Q: What does PBEsol give for a neutral vacancy on the Bi sublattice (V_Bi) in TiBiSe2 [P-6m2, No. 187] (calculated in a cell of 36 atoms) (remark: doubtful)?
A: The total spin moment per cell is 3.275 Bohr magnetons.